Computed values

HSE06 predicts that the (010) surface of FeCoSi [Pnma] (7.4 Å film) (remark: doubtful: it includes the strain energy of another functional's geometry) has a surface energy of 1.0 J/m².

PBEsol gives the (110) surface of YSc2InN4 [Imma] (11.5 Å film) a calculated band gap of 1.1 eV.

r2SCAN predicts that a neutral missing Ge atom (v_Ge) (4-fold site) in Ge2SiC [R3m] (supercell of 28 atoms) (remark: doubtful: the average over energy may be far from the value at the Fermi level itself, and can even change the other way) has a density of states within about 0.4 eV of the Fermi level of 0.102 states/eV per atom.

rSCAN gives CdPbSe2 [P63mc] a mean electron effective mass of 0.29 electron masses.

r2SCAN gives a (110)-oriented surface of Al4NiRh5 [P4/mmm] (t_film = 4.2 Å) a largest spin moment on one atom of 1.114 μB.

OFR2 gives Bi incorporated on the As sublattice (Bi_As) in Hf4C2AsS [P-6m2] (1/4 substitution) a density of states within about 0.4 eV of the Fermi level of 0.327 states/eV per atom.

MVS gives a (100)-oriented surface of PtIrCaSi2 [P4/nmm] (t_film = 4.1 Å) a work function of 4.0 eV.

PBEsol gives a (110)-oriented surface of HgCdSeTe [Pmc21] (t_film = 7.7 Å) an ionization potential of 5.3 eV.

PBEsol predicts that Ga4NiCo2Ir [R-3m] (remark: without LO-TO splitting) has a highest zone-center phonon frequency of 229 cm⁻¹.

HSE06 predicts that neutral Ti on the Sc site (Ti_Sc) (site 2 of 4) in TiHfSc4O10 [Cm] (48-atom supercell, referenced to the pure elements) (remark: doubtful: it includes the strain energy of another functional's geometry) has a formation energy of 1.9 eV.

r2SCAN predicts that a (110)-oriented surface of PdCoLaSb2 [P4/nmm] (t_film = 6.8 Å) has a surface energy of 1.0 J/m².

r2SCAN predicts that Sn incorporated on the Ge sublattice (Sn_Ge) in Ca2GeS4 [Ama2] (1/4 substitution) has a substitution energy of 0.2 eV.

PBEsol predicts that Nb2Ta3Te4 [Cm] has a mean distance from Nb to its 7 nearest neighbours of 2.871 Å and a mean distance from Ta to its 7 nearest neighbours of 2.830 Å.

PBEsol+SOC gives a neutral missing K atom (v_K) in CoAgK2H6 [P-3m1] (supercell of 30 atoms) a net spin moment of the cell of 0.997 μB, a largest spin moment on one atom of 0.346 μB and a largest orbital moment on one atom, in size of 0.051 μB.

r²SCAN+rVV10 predicts that a sheet of PtMn3S8 [R-3m] (2-layer-thick film) has a hole mass (harmonic mean over directions) of 0.702 m_e and a largest spin moment on one atom of 3.128 μB.

HSE06 predicts that W incorporated on the Mo sublattice (W_Mo) in Mo2MgSi2 [P4/mbm] (1/12 substitution) has a density of states within about 0.4 eV of the Fermi level of 0.082 states/eV per atom.